Computed values

Task: estimate the LAK on r2SCAN geometries result for an O atom (bonded to 2 Ga and 1 Zn; 3.33 Å from the defect) at interstitial H (charge -1; as H on metal; nearest metals Ga at 1.6 Å, Zn at 1.8 Å, Ga at 3.0 Å, Ga at 3.1 Å and Ga at 3.2 Å) in amorphous Ga-Zn oxide (Ga:Zn = 2:1) (remark: such values missed their lab check; a learned potential made the glass; usually not the lowest form at this charge; includes a lasting rearrangement of the glass; the sign means little, as η is near 1).
Answer: quadrupole coupling C_Q of ¹⁷O 2.74 MHz

Task: estimate the RPBE//rev-vdW-DF2 result for scission of Al(C₂H₅)₂(CH₃O)* into Al(C₂H₅)₂* and CH₃O* on Al-terminated ZrAl₃ (110) in the D0₂₃ (ZrAl3-type) structure (remark: a reactant or product has no intact minimum).
Answer: activation barrier from the adsorbed reactant 0.53 eV and energy of the transition state relative to the gas-phase reactant -0.32 eV

Q: What does HSE06 ΔSCF give for an O atom (bonded to 1 Si at 1.59 Å and 1 Ga at 1.80 Å with an angle of 126°; 4.1 Å from the defect's centre; 0.9 Å into the amorphous SiO2 from the interface at the Ga face (0001) of GaN) at an N vacancy with added O (charge 0; spin moment 1 μB; 1.4 Å into the GaN from the interface at the Ga face (0001) of GaN) in a stack of SiO2 on the polar faces of GaN (remark: atoms' shifts narrowly missed their lab check; one small model of the interface; the mean of any spin-split line)?
A: The core-level O 1s binding-energy shift (relative to the mean line inside the amorphous SiO2 without the defect) is -1.60 eV.

Task: estimate the HSE06//r2SCAN+rVV10 result for the removal of one surface atom as InBr3(g) on InP(110) surface carrying 5.4 adsorbed bromine atoms per nm², with no adsorbates beforehand (surface area of 1.47 nm² per cell) (remark: not checked against measurements; a rebuilt layer, which a real surface needn't reach; an upper bound).
Answer: removal energy (at the easiest site found, with any ligands taken from the surface) 2.37 eV

Q: What does PBEsol on r2SCAN geometries give for one impact of a neutral 5 eV F atom on amorphous SiO2 with 1.4 free OH per nm² (incident along the normal, aimed at a point 0.1 Å from the highest Si atom, on a line that passes 1.28 Å from O at the top and 1.96 Å from H 0.1 Å above the top, slab at 0 K, at the moment of the greatest force on the projectile) (remark: not checked against measurements; one trajectory, not a mean; a learned potential made the glass)?
A: The potential energy (relative to the slab at rest and the projectile far away) is 1.46 eV.

Q: What does r2SCAN-D4/SMD//B3LYP-D4 give for the aqueous cleavage of the Si-O bond of Si(OH)2-O in the ring Si(OH)2O(SiH2O)4 (a cluster model of SiO2) by HF with HCl (1 M pre-complexed etchant, +3 explicit H2O, associative route) (remark: this method missed its lab check)?
A: The Gibbs energy of the reactant complex relative to the separated reactants (25 °C) is 13.3 kJ/mol, the Gibbs energy of the first transition state relative to the separated reactants (Si-F forms and H transfer, 25 °C) is 54.7 kJ/mol, the Gibbs energy of the first intermediate relative to the separated reactants (adduct, 25 °C) is 39.6 kJ/mol, the Gibbs energy of the second intermediate relative to the separated reactants (adduct, 25 °C) is 36.7 kJ/mol, the Gibbs energy of the third transition state relative to the separated reactants (Si-O breaks, 25 °C) is 41.8 kJ/mol and the Gibbs energy of the product complex relative to the separated reactants (25 °C) is 0.4 kJ/mol.

Q: What does HSE06 on r2SCAN geometries give for interstitial Cl at the perfect 60° dislocation in elemental silicon (space group No. 227) (Burgers vector 1/2⟨110⟩, line along ⟨110⟩, glide plane (111), core structure: glide set, with a 5/7 ring and its core atoms paired along the line, one defect per 15.4 Å of line) (remark: the same calculation in r2SCAN missed its lab check)?
A: The binding energy to the dislocation (positive if they attract, charge +1) is 2.45 eV.

Q: What does TASK give for N replacing O near the interface of SiO₂ on the polar Al₀.₂₅Ga₀.₇₅N surfaces (1.1 Å into the a-SiO₂ layer from interface 1 with the (0001) metal face of Al₀.₂₅Ga₀.₇₅N, bonded to 1 Al and 1 Si) (remark: one site in one model; shallow levels aren't counted)?
A: The stable charge with the Fermi level at the VBM of Al0.25Ga0.75N is 2 e and the stable charge with the Fermi level at the CBM of Al0.25Ga0.75N is -1 e.

Q: What does BEEF-vdW on rev-vdW-DF2 geometries give for an ordered monolayer of the thiol C6HF5S (R-SH → RS* + ½ H2, R = pentafluorophenyl) on bare Cu(100) (3.16 molecules per nm², 2 per cell) (remark: this kind of calculation missed its lab check; without the metal adatoms that real thiolates bind; such changes were mostly too negative)?
A: The change in work function on coating is 0.51 eV.

Task: estimate the LDA on r2SCAN+rVV10 geometries result for a free-standing (001) slab of polar orthorhombic (Pca21) ZrO₂ with 6 cation layers (polar c axis, Cl⁻ adsorption on the positive face and H⁺ adsorption on the negative face, 1 of each per 27 Å² surface cell) (remark: not checked against measurements; rough, as the bare film leaves this phase).
Answer: energy change from the bare film (per pair of charges put on the faces, taking up HCl, negative if favorable) -1.787 eV

Q: What does r2SCAN+rVV10 give for the reaction HF(g) → F(surface) + 1/2 H2(g) on bare Au(100) following fluorine adsorption, 23.8 × 10¹⁴ cm⁻² F added (surface area of 1.34 nm² per cell) (remark: this method missed its lab check; a rebuilt layer, which a real surface needn't reach)?
A: The mean reaction energy (from zero up to this coverage) is 1.04 eV.

Task: estimate the r²SCAN result for cleavage on the (110) plane of AlP (space group F-43m) (cut between atomic planes 1.94 Å apart, with Al and P outermost on both sides) (remark: not checked against measurements).
Answer: relaxed work of separation (both faces together, in the 1×1 cell) 2.09 J/m², rigid work of separation (both faces together, unrelaxed) 3.17 J/m², peak traction (in rigid separation) 20.4 GPa, opening at the peak traction 0.64 Å and rigid work of separation per broken bond 2.10 eV

Task: estimate the harmonic transition-state theory on optB88-vdW//rev-vdW-DF2 result for the reaction NiCp(NO)* + H* → Ni(NO)* + CpH* on Ni/Si-terminated NiSi(111) precovered with 2.6 H per nm² (in-plane cell area 1.16 nm²) (remark: the same calculation in rev-vdW-DF2 missed its lab check on clean surfaces' barriers; the layer rearranges into a higher form than its reference, and a lower one may exist; a lower path, on which other bonds change too, may exist; only an estimate, as no saddle converged; may be too fast, as any rise to the separated fragments isn't counted; further bonds break past the saddle).
Answer: log10 of the forward rate constant in s⁻¹ (200 °C, per site at unit coverages) -6.9, log10 of the forward rate constant in s⁻¹ (300 °C, per site at unit coverages) -3.3 and log10 of the forward rate constant in s⁻¹ (400 °C, per site at unit coverages) -0.7

Task: estimate the r²SCAN result for diamond (Fd-3m) with As_C defects at a concentration of 1.4×10²¹ cm⁻³ (site fraction 0.781%) (non-SOC calculation, ordered array of neutral impurities, host at its undoped r2SCAN lattice constants) (remark: not checked against measurements).
Answer: Fermi level above the conduction band edge (undoped host with as many electrons in rigid bands) 0.271 eV and density of states at the Fermi level (undoped host with as many electrons in rigid bands) 7.9e+21 per eV per cm³

Task: estimate the r2SCAN ΔSCF on r2SCAN+rVV10 geometries result for a C atom (bonded to 3 H and N; one of 4 alike) of intact adsorbed SiMe2(NMe2)2 on clean (110) surface of GaAs (surface coverage 0.74 nm⁻²) (remark: not checked against measurements).
Answer: core-level C 1s binding-energy shift (relative to C bonded to 3 H and N in gaseous SiMe2(NMe2)2) -0.08 eV, initial-state part of the C 1s shift (relative to C bonded to 3 H and N in gaseous SiMe2(NMe2)2) 1.14 eV and final-state (screening) part of the C 1s shift (relative to C bonded to 3 H and N in gaseous SiMe2(NMe2)2) -1.22 eV

Task: estimate the transition-state theory on HSE06//r2SCAN+rVV10 with r2SCAN+rVV10's prefactor result for a single Si adatom on monolayer MoTe2 (remark: the same calculation in r2SCAN+rVV10 missed its lab check on barriers; functionals disagree on its spin; only a scale, as the barrier is under 3 kT).
Answer: rate per path of hopping in the easiest direction (100 °C) 3.8e+10 s⁻¹, rate per path of hopping in the easiest direction (250 °C) 8.5e+10 s⁻¹ and rate per path of hopping in the easiest direction (400 °C) 1.3e+11 s⁻¹

Task: estimate the r2SCAN with HSE06 band edges result for interstitial W in InAl3P4 (space group P-43m) (an ordered alloy) (remark: a lower state may be missing; spin-orbit coupling matters here, and is left out; less sure for a partly filled d or f shell; a charge may not be stable; an unsure finite-size correction; the host's gap may be too narrow).
Answer: transition level above valence band (+3/+2) 0.24 eV and transition level below conduction band (+3/+2) 2.16 eV

Task: estimate the harmonic transition-state theory on optB88-vdW//rev-vdW-DF2 result for the reaction SiCl2CH2CHCH2* → CH2CHCH2* + SiCl2* on Co/Si-terminated CoSi2(110) (remark: the same calculation in rev-vdW-DF2 missed its lab check on barriers).
Answer: log10 of the forward rate constant in s⁻¹ (200 °C) 0.3, log10 of the forward rate constant in s⁻¹ (300 °C) 2.5, log10 of the forward rate constant in s⁻¹ (400 °C) 4.0 and log10 of the backward rate constant in s⁻¹ (300 °C, per site at unit coverages) 7.8

Task: estimate the r2SCAN+rVV10 result for (001)-oriented polar orthorhombic Hf₀.₅Zr₀.₅O₂ (space group Pca2_1) between short-circuited (110)-oriented tungsten electrodes (8 cation planes thick, ordered alloy, bcc W strained to fit the film, abrupt single-domain model, polarization counted from cubic fluorite, with W in place of all the outermost cations and 1 O added for each outermost cation at its top interface, polarized away from the top interface) (remark: not checked against measurements; the film became distorted at an interface).
Answer: shift of the top interface's electron barrier from the stoichiometric interface's 0.90 eV

Q: What does r2SCAN+rVV10 give for a single Mo adatom on Al(111) with Pb in a quarter of its top layer (remark: this method missed its lab check on metal adatoms; functionals disagree on its spin; the added element's arrangement is assumed; one such structure, met by chance)?
A: The adsorption energy from the free atom, once it has entered or rearranged the surface is -6.438 eV.

Task: estimate the HSE result for gold incorporated on the cadmium sublattice in CdMg₃Te₄ (space group No. 215) (ordered phase of the alloy) (remark: spin-orbit coupling matters here, and is left out; less sure for a partly filled d or f shell; the host's gap may be too narrow).
Answer: transition level above valence band (0/-1) 0.78 eV and transition level below conduction band (0/-1) 1.97 eV

Q: What does LAK on r2SCAN geometries give for an O atom (bonded to 4 In; to 3 In and 1 Zn without the defect; 3.90 Å from the defect) at an O vacancy (charge +2; the missing O was bonded to 2 In and 2 Zn; nearest metals In at 2.1 Å, Zn at 2.4 Å, In at 2.5 Å, Zn at 2.7 Å and Zn at 2.9 Å) in amorphous In-Ga-Zn oxide (In:Ga:Zn = 5:1:3) (remark: such values missed their lab check; a learned potential made the glass; includes a lasting rearrangement of the glass)?
A: The quadrupole coupling C_Q of ¹⁷O is 2.65 MHz.

Task: estimate the r²SCAN result for a free-standing [010] NW (diameter 0.81 nm) of dinickel silicide (space group No. 62) (modeled as a periodic Ni₁₂Si₆ cell of 18 atoms) (remark: partly reconstructed from the ideal cut).
Answer: density of states at the Fermi level 0.520 states/(eV atom)

Q: What does binary-encounter-Bethe (BEB) theory on G0W0 levels//ωB97X-D3(BJ) give for gaseous MoO(OH)2 (name: dihydroxooxomolybdenum) (remark: not checked against measurements; a ground state's spin is unsure)?
A: The total electron-impact ionization cross section at 70 eV is 10.6 Å², the total electron-impact ionization cross section at 100 eV is 10.7 Å², the total electron-impact ionization cross section at 200 eV is 9.07 Å², the total electron-impact ionization cross section at 500 eV is 5.62 Å² and the total electron-impact ionization cross section at 1000 eV is 3.48 Å².